DFT results

## Y6RhSb2 (P-62m)
r2SCAN+rVV10 results
saturation magnetization: 0.17 T
spin polarization at the Fermi level: 11 %

## La5Sc5Si6 (Amm2)
r2SCAN meta-GGA results
saturation magnetization: 0.15 T
spin polarization at the Fermi level: 24 %

## CeIr3 (R-3m)
r2SCAN meta-GGA results
saturation magnetization: 0.013 T
spin polarization at the Fermi level: 1 %

## Zr3Ti2Au3 (P63/mcm)
r2SCAN meta-GGA results
saturation magnetization: 0.13 T
spin polarization at the Fermi level: 36 %

## CrMnAs (F-43m)
r2SCAN meta-GGA results
saturation magnetization: 0.019 T
spin polarization at the Fermi level: 77 %

## Sc6ZnBi2 (P-62m)
r2SCAN meta-GGA results
saturation magnetization: 0.33 T
spin polarization at the Fermi level: 54 %

## Ni3PdPt (C2/m)
r2SCAN meta-GGA results
saturation magnetization: 0.57 T
spin polarization at the Fermi level: -68 %

## filled skutterudite UFe4P12
r2SCAN meta-GGA results
saturation magnetization: 0.10 T
observed: saturation moment per atom 0.0765 μB (filled skutterudite, single crystal, 1.3 K, in fields above 10 T, pulsed-field magnetization)

## ScHfCo2 (P4/mmm)
r2SCAN meta-GGA results
saturation magnetization: 0.21 T
spin polarization at the Fermi level: 62 %

## Li2Mn3SbO8 (P-1)
r2SCAN+U results
saturation magnetization: 0.30 T

## RbAgNpBr6 (P-31c)
r2SCAN+rVV10 results
saturation magnetization: 0.10 T

## Ca2NiPt3Ga4 (P-4m2)
r2SCAN meta-GGA results
saturation magnetization: 0.022 T
spin polarization at the Fermi level: 9 %

## Sc2PdGe2 (C2/m)
r2SCAN meta-GGA results
saturation magnetization: 0.056 T
spin polarization at the Fermi level: 43 %

## Ba7BiS5 (Cmcm)
r2SCAN+rVV10 results
saturation magnetization: 0.024 T
spin polarization at the Fermi level: 46 %

## Y2Cu2Al (Immm)
r2SCAN meta-GGA results
saturation magnetization: 0.050 T
spin polarization at the Fermi level: 6 %

## NiTaO4 (P2/c)
r2SCAN+U results
saturation magnetization: 0.19 T